{"formula": "AlHF2/W(110)", "xc": "r²SCAN+rVV10//rev-vdW-DF2", "remark": "the same calculation in rev-vdW-DF2 missed its lab check on binding energies", "harmonic free energy of adsorption at 10 Pa (200 °C) [eV]": -1.65, "harmonic free energy of adsorption at 10 Pa (300 °C) [eV]": -1.40, "harmonic free energy of adsorption at 10 Pa (400 °C) [eV]": -1.15}
{"formula": "the reaction CH3CHCH3* → CH3CCH3* + H* on Si-terminated C54-TiSi2(111)", "xc": "harmonic transition-state theory on rev-vdW-DF2", "remark": "this method missed its lab check on barriers", "log10 of the forward rate constant in s⁻¹ (200 °C)": 4.3, "log10 of the forward rate constant in s⁻¹ (300 °C)": 5.8, "log10 of the forward rate constant in s⁻¹ (400 °C)": 6.9, "log10 of the backward rate constant in s⁻¹ (300 °C, per site at unit coverages)": 10.3}
{"formula": "isolated system of one neutral magnesium atom and one neutral barium atom", "case": "most stable electronic state found within the spin-unrestricted approach", "xc": "scalar-relativistic ωB97M-V", "remark": "unlike r2SCAN's", "net number of unpaired spins (0.8 Å apart)": 2, "net number of unpaired spins (0.9 Å apart)": 2, "net number of unpaired spins (1 Å apart)": 2, "net number of unpaired spins (3 Å apart)": 0.00, "net number of unpaired spins (3.25 Å apart)": 0.00}
{"formula": "reaction Al(iPr-amd)(C2H5)* → Al(iPr-amd)* + C2H5* on Al/Ni-terminated NiAl(110)", "case": "iPr-amd: N,N'-diisopropylacetamidinate", "xc": "harmonic transition-state theory on rev-vdW-DF2", "remark": "this method missed its lab check on barriers", "log10 of the forward rate constant in s⁻¹ (200 °C)": 7.1, "log10 of the forward rate constant in s⁻¹ (300 °C)": 8.3, "log10 of the forward rate constant in s⁻¹ (400 °C)": 9.1, "log10 of the backward rate constant in s⁻¹ (300 °C, per site at unit coverages)": 9.5}
{"formula": "gaseous AlCl(OH)2⁺", "case": "doublet, cation of: chlorodihydroxoaluminium", "xc": "ωB97X-D3(BJ)", "zero-point energy [eV]": 0.747, "lowest harmonic wavenumber [cm-1]": 157, "highest harmonic wavenumber [cm-1]": 3989}
{"formula": "gas-phase abstraction Al(CH3CH(CH3)O)(CH3)2 + OH → Al(CH3CH(CH3)O)(CH2)(CH3) + H2O", "xc": "ωB97X-D3(BJ)", "C-H distance (reacting bond in the first reactant) [Å]": 1.10, "C-H Mayer bond order (reacting bond in the first reactant)": 0.93, "Hirshfeld charge on the Al in the first reactant [e]": 0.61, "Hirshfeld charge on the C at the reaction site in the first reactant [e]": -0.31}
{"formula": "ZrO2:Mg (3.12 cat%) in the monoclinic P21/c phase with compensating V_O on 1.56% of sites", "case": "+1% biaxial strain relative to the polar phase's (001) plane, lowest-energy orientation for this phase, one Zr31MgO63 SQS cell", "xc": "DFT-LDA", "remark": "not checked against measurements", "shortest edge of the pseudocubic cell [Å]": 5.064, "middle edge of the pseudocubic cell [Å]": 5.203, "longest edge of the pseudocubic cell [Å]": 5.255}
{"formula": "HfZrO4", "sg": "Cmmm", "case": "B at the O position, at the 4j Wyckoff position with 2 Hf and 1 Zr nearest neighbors at an average distance of 2.10 Å", "xc": "DFT (r2SCAN)", "Bader charge of the B atom (defect charge +5) [e]": 2.41, "Bader charge of the B atom (defect charge +3) [e]": 1.26, "Bader charge of the B atom (defect charge -3) [e]": -1.81}
{"formula": "electron-capture-induced dissociation of vapor-phase Ge(CF3) into CF3 and Ge⁻", "xc": "B2GP-PLYP-D3(BJ)//ωB97X-D3(BJ)", "remark": "not checked against measurements", "thermochemical threshold energy at 0 K [eV]": 1.38}
{"formula": "Ta2Si", "sg": "I4/mcm", "case": "vacancy-mediated Ta self-diffusion jump, d = 2.94 Å, Δ(x, y, z) = (-0.17, 0.17, 0.5) in fractional coordinates", "xc": "LAK + a wind-force scattering model", "remark": "the same calculation in r2SCAN missed its lab check; the calculated sign isn't robust; its sign is often wrong in transition metals", "electron-wind coefficient K, the wind's effective charge times the resistivity (negative if pushed along the electron flow) (current along the jump) [μΩ cm]": 31}
{"formula": "Ti8C5", "sg": "R-3m", "case": "r2SCAN structure", "xc": "LAK", "product ρλ of resistivity and mean free path (constant mean free path, along a) [×10⁻¹⁶ Ω m²]": 30.2, "product ρλ of resistivity and mean free path (constant mean free path, along c) [×10⁻¹⁶ Ω m²]": 34.5, "product ρλ of resistivity and mean free path (constant mean free path, from the conductivity's mean over directions) [×10⁻¹⁶ Ω m²]": 31.5}
{"formula": "non-crystalline In-Ga oxide of metal composition In:Ga = 3:1", "case": "In atom (with a share of the trapped electrons; neighbours O at 2.04, 2.11 and 2.16 Å; nearest metal In at 2.84 Å; 3.18 Å from the defect) at interstitial H (charge -1; as a hydroxyl; nearest metals In at 2.6 Å, In at 2.6 Å, In at 2.7 Å, Ga at 2.8 Å and Ga at 2.9 Å)", "xc": "DFT (r2SCAN)", "remark": "a learned potential made the glass; it may ionize in a larger cell; metals trap two of the electrons, and in HSE06 such forms are almost never as stable as charge +1", "gain of s electrons in the atom's sphere (relative to the same atom without the defect)": 0.14}
{"formula": "Hf0.5Zr0.5O2 (polar orthorhombic Pca2₁) doped with Yb on 6.25% of the cation sublattice and charge-balanced by vacancies on 1.56% of O sites", "case": "zero stress, one Hf15Zr15Yb2O63 special quasirandom structure (SQS)", "xc": "r²SCAN+rVV10", "mean Bader charge of Yb [e]": 2.20, "mean Bader charge of Hf [e]": 2.73, "mean Bader charge of Zr [e]": 2.69, "mean Bader charge of O [e]": -1.36}
{"formula": "ScAu2In", "sg": "Fm-3m", "case": "r2SCAN-optimized geometry", "xc": "r²SCAN + SOC + Boltzmann transport with a constant mean free path", "remark": "not checked against measurements", "transverse orbital magnetoresistance Δρ/ρ (averaged over three axes, with field times mean free path at 100 T nm) [%]": 1.1, "transverse orbital magnetoresistance Δρ/ρ (averaged over three axes, with field times mean free path at 1000 T nm) [%]": 38, "longitudinal orbital magnetoresistance Δρ/ρ (averaged over three axes, with field times mean free path at 100 T nm) [%]": 0.55, "longitudinal orbital magnetoresistance Δρ/ρ (averaged over three axes, with field times mean free path at 1000 T nm) [%]": 15}
{"formula": "amorphous In-Ga-Zn oxide (In:Ga:Zn = 1:1:4)", "case": "Zn atom (bonded to 4 O; 3.85 Å from the defect) at interstitial H (charge +1; as a hydroxyl; nearest metals Zn at 2.5 Å, Zn at 2.5 Å, Zn at 2.6 Å, Zn at 2.7 Å and Ga at 3.2 Å)", "xc": "DFT (r2SCAN)", "remark": "such values missed their lab check; a learned potential made the glass", "quadrupole coupling C_Q of ⁶⁷Zn [MHz]": 19.7, "field-gradient asymmetry η": 0.81}
{"formula": "reaction Ir(CH2CHCH2)(CO)3(g) + 2 Al(CH3)2Cl(g) → IrAl(s) + Al(CH3)Cl2(g) + CH3CHCH2(g) + 3/2 C2H2(g) + 3 CO(g) + 5/2 H2(g)", "xc": "CCSD(T) with measured sublimation enthalpies and rev-vdW-DF2's formation energy of the solid", "reaction enthalpy at 298 K [eV]": 3.26}
{"formula": "amorphous SiO2 with 4.1 OH per nm²", "case": "H2O adsorbed on a full inhibitor layer of ethanol (bound by EtOH + OH* → C2H5O* + H2O; 3.4 per nm²), 1.45 nm² cell", "xc": "transition-state theory on ωB97M-V//r²SCAN+rVV10", "remark": "r2SCAN+rVV10 missed its lab check on layers' densities and losses; one patch of a glass that a learned potential made; the slab has a lower form", "Arrhenius activation energy of molecular desorption (250 °C) [eV]": 0.44, "log10 of the rate constant of molecular desorption in s⁻¹ (150 °C)": 11.3, "log10 of the rate constant of molecular desorption in s⁻¹ (250 °C)": 12.3, "log10 of the rate constant of molecular desorption in s⁻¹ (350 °C)": 12.9}
{"formula": "bare (0001)-oriented ruthenium surface", "case": "surface Ru atom (bonded to 9 Ru, and to 2 C and Ru of the adsorbate; 0.2 Å above the adsorbate-free surface's top heavy atom) beside reacted (benzene)(1,3-cyclohexadiene)ruthenium (split into C12H13Ru (on Ru) and H (on Ru)), coverage = 0.99/nm2", "xc": "r²SCAN+rVV10", "remark": "other products may be lower", "shortest bond length Ru-Ru [Å]": 2.69, "longest bond length Ru-Ru [Å]": 2.77, "shortest bond length Ru-C (to the adsorbate) [Å]": 2.14, "longest bond length Ru-C (to the adsorbate) [Å]": 2.20, "bond length Ru-Ru (to the adsorbate) [Å]": 2.84}
{"formula": "amorphous In-Ga-Zn oxide (In:Ga:Zn = 3:1:1)", "case": "In atom (bonded to 5 O at 2.09 to 2.28 Å), defect-free, quenched sample 3", "xc": "LAK on r²SCAN geometries", "remark": "such values missed their lab check, which had only other elements; a learned potential made the glass", "quadrupole coupling C_Q of ¹¹⁵In [MHz]": -138}
{"formula": "AlH3/Rh(111)", "xc": "detailed balance with unit sticking on RPBE//rev-vdW-DF2", "remark": "the same calculation in rev-vdW-DF2 missed its lab check on binding energies", "log10 of the desorption rate constant in s⁻¹ (200 °C)": -16.3, "log10 of the desorption rate constant in s⁻¹ (300 °C)": -10.7, "log10 of the desorption rate constant in s⁻¹ (400 °C)": -6.8}
{"formula": "amorphous Si2N2O with 1.7 NH2, 3.4 OH and 3.4 NH per nm²", "case": "AsH3 adsorbed, 1.18 nm² cell", "xc": "transition-state theory on r²SCAN+rVV10", "remark": "not checked against measurements; one patch of a glass that a learned potential made; the slab has a lower form", "Arrhenius activation energy of molecular desorption (250 °C) [eV]": 0.21, "log10 of the prefactor of molecular desorption in s⁻¹ (250 °C)": 14.7, "log10 of the rate constant of molecular desorption in s⁻¹ (150 °C)": 12.2, "log10 of the rate constant of molecular desorption in s⁻¹ (250 °C)": 12.7, "log10 of the rate constant of molecular desorption in s⁻¹ (350 °C)": 13.0, "log10 of the rate constant of molecular desorption in s⁻¹ (450 °C)": 13.2}
{"formula": "bulk cubic (Fm-3m) ZrO2", "xc": "r²SCAN on r²SCAN+rVV10 geometries", "remark": "not checked against measurements", "energy relative to the bulk monoclinic (P21/c) phase [meV per cation]": 167.6}
{"formula": "amorphous InGaZnO4 (cooled at 3 K/ps)", "case": "O atom (bonded to 1 In, 2 Ga and 1 Zn; 2.72 Å from the defect) at interstitial H (charge +1; as a hydroxyl; nearest metals Zn at 2.5 Å, In at 2.6 Å, Ga at 2.9 Å, Zn at 2.9 Å and Zn at 3.1 Å)", "xc": "DFT (r2SCAN)", "remark": "not checked against measurements; a learned potential made the glass; includes a lasting rearrangement of the glass; without the cell's charged background, about 0.2 eV higher per unit of positive charge; with the core hole its sign may differ", "initial-state O 1s binding-energy shift (relative to its element's mean in the defect-free film) [eV]": 0.32, "initial-state O 1s binding-energy shift (relative to the same atom without the defect) [eV]": -0.13}
{"formula": "otherwise clean 2×1-reconstructed Si(001) with one As atom at the closest like top site that shares no bond with the site", "case": "reaction H* + H* → H2(g) (recombinative desorption) at neighbouring atoms of two dimers in one row (Si-H and Si-H), surface supercell of 2.36 nm²", "xc": "transition-state theory on HSE06-D3(BJ)//r²SCAN+rVV10", "remark": "r2SCAN+rVV10 missed its lab check on barriers; a bare dimer is flat rather than buckled in some state", "log10 of the rate constant of crossing the barrier in s⁻¹ (400 °C)": -2.5, "log10 of the rate constant of crossing the barrier in s⁻¹ (600 °C)": 1.3, "log10 of the rate constant of crossing the barrier in s⁻¹ (800 °C)": 3.7, "log10 of the rate constant of crossing the barrier in s⁻¹ (1000 °C)": 5.3}